First-principles data

Compound; Symmetry; Method; Remark; Heat of formation [eV atom⁻¹]
orthorhombic AlBaO4Y; No. 74; vdW-DF-C09; doubtful: it includes the strain energy of another functional's geometry; -3.29